First-principles data

Ni₃PtSi₄ (space group Pmc2₁, No. 26) was studied in DFT (PBE), where its ΔEf equals -0.54 eV atom⁻¹.
Within SevenNet-0+D3(BJ) (machine-learned potential), MgCd2ZnO4 (space group P3m1) is found to have a ΔEf of -1.53 eV atom⁻¹.
Within PET-OMat-S (machine-learned potential), MoN₄Zr₃ (space group Cmmm, No. 65) is found to have a ΔEf of -1.41 eV atom⁻¹.
Within DFT (PBEsol), SnZnSe2 (space group P4/mmm) (remark: doubtful: it includes the strain energy of another functional's geometry) is found to have a ΔEf of -0.04 eV atom⁻¹.
Within LAK, GeTi₂ (space group Fd3̄m, No. 227) (remark: doubtful: it includes the strain energy of another functional's geometry) is found to have a ΔEf of 0.03 eV atom⁻¹.
Within revTPSS, wurtzite BAs (space group P63mc) is found to have a ΔEf of 0.00 eV atom⁻¹.
InN₈Sc₇ (space group C2/m, No. 12) was studied in PET-OMat-S (machine-learned potential), where its ΔEf equals -1.68 eV atom⁻¹.
Within SevenNet-0 (machine-learned potential), N₃Ta₂Zr (space group I4/mmm, No. 139) is found to have a ΔEf of -1.20 eV atom⁻¹.
Within PBE+D3(BJ), GaInSSe (space group P3m1, No. 156) is found to have a ΔEf of -0.57 eV atom⁻¹.
W3SnS7Se (space group P3m1) was studied in DFT (LDA) (remark: doubtful: it includes the strain energy of another functional's geometry), where its ΔEf equals -0.70 eV atom⁻¹.
CdSeSn₂Te₂ (space group P3m1, No. 156) was studied in SevenNet-0 (machine-learned potential), where its ΔEf equals -0.37 eV atom⁻¹.
GaN₂Sb (space group P3m1, No. 156) was studied in PET-OMat-S (machine-learned potential), where its ΔEf equals 0.20 eV atom⁻¹.
Within DFT (PBEsol), monoclinic BaBiO₃ (space group C2/m, No. 12) is found to have a ΔEf of -1.86 eV atom⁻¹.
CGe₅Sn₂ (space group P3m1, No. 156) was studied in DFT (LDA), where its ΔEf equals 0.49 eV atom⁻¹.
As measured, GeTe (R3m) has a formation enthalpy of -33.5 kJ/mol. Within DFT (r2SCAN), GeTe (space group F4̄3m, No. 216) (remark: doubtful: it includes the strain energy of another functional's geometry) is found to have a ΔEf of 0.28 eV atom⁻¹.
Cl₂CsRb (space group R3̄m, No. 166) was studied in DFT (PBE), where its ΔEf equals -1.98 eV atom⁻¹.